Simulation summary

Within DFT-PBE, Br_Se in ordered PbS0.5Se0.25Te0.25 in R3m, #160 (1 of 4 replaced) is found to have a calculated largest energy gap near the Fermi level of 0.436 eV and a calculated occupied-unoccupied gap of 0.000 eV.

Within PBE+D3, the (100) surface plane of CuInSe2 (copper indium selenide) in Pmn21, #31 (6.2 Å thick) is found to have a CBM depth below vacuum of 4.13 eV. Experiment gives CuInSe2 (I-42d) an electron affinity of 4.58 eV.

The (110) surface of zinc-blende CuCl in F-43m (13.1 Å film) was studied in PET-MAD-S 1.6 (machine-learned potential) (remark: doubtful: the cells may differ in a second way, such as a distortion that only some of them made, so their differences needn't come from the stated change), where its specific surface energy equals -0.02 J/m².

ordered Zr0.5Ti0.5S2 in P21/m, #11 was studied in DFT-PBEsol, where its cell parameter a equals 6.401 Å, its b-axis length equals 3.653 Å and its cell parameter along the c axis equals 9.857 Å.

The (0001) surface plane of beta-trigermanium tetranitride (7.8 Å thick) was studied in HSE06@PBE, where its calculated minimum direct energy gap equals 1.857 eV.

Within r²SCAN+rVV10, Zn substituting for Mg (next to 1 S and 3 Te) in Mg3S2Te in P3m1 (1 in 12) is found to have a calculated largest energy gap near the Fermi level of 1.887 eV and a calculated occupied-unoccupied gap of 1.887 eV.

PdNiGe2 in Pmm2, #25 was studied in DFT (r2SCAN), where its calculated band gap equals 0.00 eV.

Within hybrid DFT (HSE06), the (010) surface plane of ordered Sn0.5Ge0.5Te in Cm, #8 (4.3 Å thick) is found to have a calculated band gap of 0.89 eV.

The (110) surface plane of fct iron platinum (7.6 Å thick) was studied in DFT-PBEsol (remark: doubtful), where its spin polarisation near the Fermi level equals -51.45 %.

Bi_W in NbWS2Se2 in P-6m2, #187 (1 of 4 replaced) was studied in PET-OMat-S (machine-learned potential) (remark: doubtful: it includes the strain energy of another functional's geometry), where its substitutional energy equals 4.16 eV.

Fe_Co in CoCuSi4 in R-3m, #166 (1 of 4 replaced) was studied in PW91, where its D(E) averaged from about 0.4 eV below to about 0.4 eV above E_F equals 0.296 states/eV per atom.

Within mBJ, v_Mg⁰ (site 2 of 2) in ordered Mg0.375Cd0.25Zn0.375Se in Cmm2, #35 (32 atoms/cell) (remark: doubtful: the moment doesn't fit the electron count, so bands are partly filled on this k-mesh) is found to have a net magnetic moment of the simulation cell (spin only) of 0.601 Bohr magnetons and a largest on-site spin moment of 0.093 Bohr magnetons.

Within DFT (LDA), an atomically thin sheet of CdCl2-type nickelous chloride (2-layer) is found to have a largest on-site spin moment of 1.412 Bohr magnetons.

Within DFT (LDA), a sheet of β-GaS in P63/mmc (1 layer) is found to have a CBM depth below vacuum of 3.81 eV.

The (11-20) surface plane of LiAlS2 (lithium aluminum disulfide) in R3m, #160 (7.6 Å thick) was studied in DFT-PBE, where its VBM depth below vacuum equals 6.10 eV.

Within PBE+D3(BJ), Sb4Se3SI4 in Pm, #6 is found to have an excess enthalpy over a mechanical mixture of Pnma SbSeI and Pnma SbSI of 1.842 meV per atom.